First-principles data

## TiNb₂Cu (110) surface in No. 99, film 9.2 angstroms in thickness
LDA results
remark: doubtful: it includes the strain energy of another functional's geometry
specific surface energy: 2.25 J/m^2

## HfV2P in Cmcm, (100) surface, 5.0 Å film
HISS results
remark: doubtful: it includes the strain energy of another functional's geometry
specific surface energy: 2.87 J/m^2

## HfTiMnRh (110) surface in No. 99, film 10.9 angstroms in thickness
r²SCAN+rVV10 results
remark: doubtful
specific surface energy: 2.37 J/m^2

## Zr4PtZn in C2/m, (100) surface, 21.7 Å film
PBEsol results
specific surface energy: 2.20 J/m^2

## ordered Ga₀.₅Al₀.₅Bi (11-20) surface in No. 160, film 11.2 angstroms in thickness
LDA results
remark: doubtful: it includes the strain energy of another functional's geometry
specific surface energy: 0.54 J/m^2

## Li₃Ba₂NbN₄ (001) surface in No. 15, film 14.3 angstroms in thickness
HSE06 results
specific surface energy: 0.88 J/m^2

## Li₂CaAg₂P₂ (10-11) surface in No. 166, film 10.9 angstroms in thickness
SevenNet-l3i5 (machine-learned potential) results
specific surface energy: 0.82 J/m^2

## ordered Cd₀.₂Hg₀.₈Se₀.₆Te₀.₄ (100) surface in No. 44, film 4.5 angstroms in thickness
PBEsol results
specific surface energy: 0.17 J/m^2

## Hf₂Zr₂Nb₃N₇ (001) surface in No. 12, film 14.0 angstroms in thickness
HSE06 results
remark: doubtful: it includes the strain energy of another functional's geometry
specific surface energy: 2.08 J/m^2

## WSTe (001) surface in No. 216, film 15.2 angstroms in thickness
HSE06 results
remark: doubtful: it includes the strain energy of another functional's geometry
specific surface energy: 0.37 J/m^2

## Y₂Ni₃ (110) surface in No. 64, film 4.4 angstroms in thickness
r²SCAN results
specific surface energy: 1.60 J/m^2

## CaPd4Ge2 in P42/mnm, (001) surface, 3.9 Å film
PBEsol results
specific surface energy: 1.46 J/m^2

## HgSnBi2 in Fm-3m, (110) surface, 10.8 Å film
HISS+SOC results
remark: doubtful: it includes the strain energy of another functional's geometry
specific surface energy: 0.22 J/m^2

## ZrNiCuAl (110) surface in No. 216, film 8.6 angstroms in thickness
EAM (force field) results
specific surface energy: 1.65 J/m^2

## MgLaRhGe₂ (100) surface in No. 119, film 8.3 angstroms in thickness
HSEsol results
remark: doubtful: it includes the strain energy of another functional's geometry
specific surface energy: 1.39 J/m^2

## bcc Na (111) surface, film 9.6 angstroms in thickness
r²SCAN results
specific surface energy: 0.27 J/m^2
lab value: Na (bcc, Im-3m): mean surface energy 0.273 J/m² (polycrystal, ultrasonic measurement)

## Sc₂CrF₈ (110) surface in No. 12, film 10.2 angstroms in thickness
PBEsol+U results
remark: doubtful: it includes the strain energy of another functional's geometry
specific surface energy: 0.64 J/m^2

## CsZnBr₃ (110) surface in No. 12, film 7.7 angstroms in thickness
TPSS results
remark: doubtful: it includes the strain energy of another functional's geometry
specific surface energy: 0.05 J/m^2

## Pt₃Cu₄ (11-20) surface in No. 160, film 5.3 angstroms in thickness
MEAM (force field) results
specific surface energy: 1.79 J/m^2

## Hf₂CrIn (110) surface in No. 123, film 6.9 angstroms in thickness
PBEsol+SOC results
specific surface energy: 1.93 J/m^2

## YScAl₂N₄ (11-20) surface in No. 160, film 4.7 angstroms in thickness
r²SCAN+SOC results
specific surface energy: 2.37 J/m^2

## CaCu4Zn2 in I4/mmm, (101) surface, 3.9 Å film
SOGGA results
remark: doubtful: it includes the strain energy of another functional's geometry
specific surface energy: 1.53 J/m^2

## Pd₃In (311) surface in No. 221, film 7.2 angstroms in thickness
r²SCAN results
specific surface energy: 1.48 J/m^2

## Co₅Pd₂ (001) surface in No. 12, film 15.1 angstroms in thickness
MEAM (force field) results
specific surface energy: 2.17 J/m^2